Calculated properties

formula & space group & method & remark & result \\
\hline
TiAl3 & P63/mmc & r2SCAN & - & mean atomic volume 15.6 A^3/atom \\
rhombohedral MgIn6Br8 & R-3, no. 148 & r2SCAN+rVV10 & - & E above hull 45 meV per atom; E_coh per atom 2.86 eV/atom; theoretical density 4.56 g/cm³ \\
monoclinic Cm(OH)2Br & P21/m, no. 11 & r2SCAN & - & Bader partial charge averaged over Cm sites 2.17 e; average net Bader charge per O atom -1.30 e; average net Bader charge per H atom 0.58 e; average net Bader charge per Br atom -0.72 e \\
Sc6SnP2S3 & C2/m & r2SCAN & - & ω_p 3.49 eV; r.m.s. Fermi speed 5.19 ×10⁵ m/s; product of resistivity and mean free path 22.6 ×10⁻¹⁶ Ω m²; ω_p,min 3.00 eV; maximum plasma frequency 3.87 eV; ρλ product along the best axis 20.5 ×10⁻¹⁶ Ω m² \\
orthorhombic TiAuGa2 & Cmcm, no. 63 & r2SCAN & - & shortest Au–Ga bond length 2.68 Å; shortest Ti–Ga bond length 2.75 Å \\
cubic CaCu3Ga2Ru2O12 & Pn-3, no. 201 & r2SCAN+U & - & E above hull 0.0 meV per atom; theoretical density 6.33 g/cm³ \\
triclinic CsFePO4·6H2O & P1, no. 1 & r2SCAN+U & - & electron effective mass m_e* at 25° from the (001) normal 0.52 m_e; electron effective mass perpendicular to that direction 0.51 m_e \\
tetragonal Ru5Al4Sn & P4/mmm, no. 123 & r2SCAN & - & Ru 4d partial density of states at the Fermi level per eV per Ru atom 1.14; Al 3p partial density of states at the Fermi level per eV per Al atom 0.15; Sn 5s partial density of states at the Fermi level per eV per Sn atom 0.009; Sn 5p partial density of states at the Fermi level per eV per Sn atom 0.11 \\
monoclinic SrMnGe2O6 & C2/c, no. 15 & r2SCAN+U & - & conduction-band effective mass along c 0.37 m_e; effective electron mass along a* 0.41 m_e; electron effective mass along b 0.42 m_e \\
tetragonal NdCoSb2 & P4/nmm, no. 129 & r2SCAN & 4f levels left out & DOS(E_F) (with SOC) 0.40 per eV per atom \\
Li3TlIn2O6 & C2/m & r2SCAN & - & E above hull 31 meV per atom; E_coh per atom 4.08 eV/atom; theoretical density 6.78 g/cm³; DFT+SOC formation energy -1.687 eV/atom \\
orthorhombic BaIn2ThBr8 & Pmmm, no. 47 & r2SCAN+rVV10 & - & In NQCC (absolute value) 46.5 MHz; highest pure quadrupole resonance frequency of indium 7.68 MHz; EFG tensor eigenvalue V_zz for Th -13.4 ×10²¹ V/m²; Th quadrupolar asymmetry parameter η_Q 0.95; Th NQCC (absolute value) 1007 MHz; highest pure quadrupole resonance frequency of thorium 268 MHz \\
monoclinic ZnSeO3·H2O & P21/c, no. 14 & r2SCAN+rVV10 & - & average electron effective mass 4.50 m_e \\
triclinic C11H8IN3O2 & P-1, no. 2 & r2SCAN+rVV10 & - & mean Bader atomic volume of carbon 10.1 Å³; mean Bader atomic volume of hydrogen 5.2 Å³; mean Bader atomic volume of oxygen 16.8 Å³; mean Bader atomic volume of nitrogen 16.4 Å³; mean Bader atomic volume of iodine 44.7 Å³ \\
triclinic C20H31N8O11V3Zn2 & P1, no. 1 & r2SCAN+rVV10 & - & magnetic moment 0.00 μB per atom \\
In2(O2)F6 & Fmmm & r2SCAN+rVV10 & - & magnetic moment 0.10 μB per atom \\
tetragonal Mn5Si & P4/mmm, no. 123 & r2SCAN & - & number of 3d electrons per manganese atom in filled states 5.7; occupied Mn 3d band center relative to the Fermi level -3.04 eV; number of 3p electrons per silicon atom in filled states 3.0; occupied Si 3p band center relative to the Fermi level -5.20 eV \\
monoclinic C8H3Cl2CuNO4 & P21/c, no. 14 & r2SCAN+rVV10 & - & mean atomic volume 12.8 A^3/atom \\
rhombohedral ordered InSe0.5S0.5 & R3m, no. 160 & r2SCAN+rVV10 & - & splitting of the top two valence bands 1.16 eV \\
cubic Na8SnSb4 & Fd-3m, no. 227 & r2SCAN+rVV10 & - & shortest Sn–Sb bond length 2.84 Å; shortest Na–Sb bond length 3.17 Å; shortest Na–Sn bond length 3.19 Å \\
orthorhombic Zr4TiZn & Cmmm, no. 65 & r2SCAN & - & mean Bader atomic volume of zirconium 20.7 Å³; mean Bader atomic volume of titanium 18.5 Å³; mean Bader atomic volume of zinc 22.9 Å³ \\
monoclinic Sc5HfAs6 & C2/m, no. 12 & r2SCAN & - & stiffness matrix element C11 183 GPa; stiffness matrix element C12 49.2 GPa; stiffness matrix element C13 62.5 GPa; stiffness matrix element C22 184 GPa; stiffness matrix element C23 62.9 GPa; stiffness matrix element C33 170 GPa \\
hexagonal LaNi6Ge4 & P-6m2, no. 187 & r2SCAN & - & volume-specific absorption cross-section σ_abs/V of a small sphere in H₂O (400–700 nm) 16 μm²/μm³; volume-specific absorption cross-section σ_abs/V of a small sphere in H₂O (700–1350 nm) 6.0 μm²/μm³ \\
trigonal Sc3Mg2In & P-3m1, no. 164 & r2SCAN & - & In NQCC (absolute value) 10.2 MHz; highest pure quadrupole resonance frequency of indium 1.70 MHz \\